[r2SCAN meta-GGA] tetragonal Cr2 Ni1 Ru1 (space group No. 123): mean interband ε2 from 800 to 2500 nm = 46
[r2SCAN meta-GGA] hexagonal Ga1 Ru1 Zr1 (space group No. 189): mean interband ε2 from 800 to 2500 nm = 23
[r2SCAN meta-GGA] SrCa2In2Ge (space group Cmcm): mean interband ε2 from 800 to 2500 nm = 13
[r2SCAN meta-GGA] tetragonal Al4 Cr1 Mn1 (space group No. 123): mean interband ε2 from 800 to 2500 nm = 19
[r2SCAN meta-GGA] orthorhombic Ba1 Hf2 N3 (space group No. 71): mean interband ε2 from 800 to 2500 nm = 4.9
[r2SCAN meta-GGA] tetragonal C1 Co4 Ga2 Mn2 (space group No. 139): mean interband ε2 from 800 to 2500 nm = 24
[r2SCAN meta-GGA] trigonal Ir2 Rh1 (space group No. 164): mean interband ε2 from 800 to 2500 nm = 60
[r2SCAN meta-GGA] tetragonal Fe2 Mo1 Ni1 (space group No. 123): mean interband ε2 from 800 to 2500 nm = 43
[r2SCAN meta-GGA] tetragonal La1 O2 Pa1 Pb1 (space group No. 107): mean interband ε2 from 800 to 2500 nm = 12
[r2SCAN meta-GGA] rhombohedral Pd2 Ru1 Y4 (space group No. 166): mean interband ε2 from 800 to 2500 nm = 37
[r2SCAN meta-GGA] orthorhombic Co1 Fe3 Ti4 (space group No. 47): mean interband ε2 from 800 to 2500 nm = 23
[r2SCAN meta-GGA] orthorhombic Ga1 Sn3 Sr4 (space group No. 25): mean interband ε2 from 800 to 2500 nm = 8.5